formula & space group & theory & mean atomic volume [Å³ per atom] \\
\hline
Mo$_6$SbS$_8$ & R-3 & PBE & 18.6 \\
HfZr$_2$TiO$_8$ & Pmm2 & PBEsol & 10.7 \\